Compound  Method  GB resistance-area product (RA) [fΩ m²]
Σ9(221) grain boundary in Cu with C in hole 1 and C in hole 3 and C for its roomy atom and C for its tight atom  r²SCAN (CP2K, on a learned potential's structure, mesh ang: 28, transmission mesh ang: 130)  1.590
Σ3 coincidence site lattice (CSL) boundary on the (111) plane of Cu  r²SCAN (our DFT code, on a learned potential's structure)  0.02792
Σ3 (111) twin boundary in copper with sulfur replacing the host atom at one spacious site per 5 boundary unit cells  r²SCAN (CP2K, on a learned potential's structure)  0.4883
W Σ9(114) grain boundary (structure 2) with substitutional Si at the loose site  r²SCAN (our DFT code, on a learned potential's structure)  1.692